Calculated properties

1. amorphous InGaZnO4, H atom (of a hydroxyl; nearest O at 0.972 and 2.10 Å; its O has Zn at 1.95 Å (which has 4 O), Zn at 2.17 Å (4 O), In at 2.27 Å (6 O)) at interstitial H (charge -1; as a hydroxyl; nearest metals Zn at 2.3 Å, In at 2.4 Å, Zn at 2.4 Å, Zn at 2.5 Å and Zn at 2.8 Å): LAK on r2SCAN geometries (remark: such values missed their lab check, which had only other elements; a learned potential made the glass; it may ionize in a larger cell; metals trap two of the electrons, and in HSE06 such forms are almost never as stable as charge +1; includes a lasting rearrangement of the glass) quadrupole coupling C_Q of ²H 0.277 MHz, field-gradient asymmetry η 0.04